DFT results

Compound, Symmetry, Case, Functional, min. optical phonon freq. at Γ (imag. as negative) [cm^-1]
Cs₂RbTlCl₄, I4/mmm, -, PBEsol+D3(BJ), -28.19
SrCuSeF, P4/nmm, uniaxial strain ε = -2% along [110], DFT-PBEsol, 47.61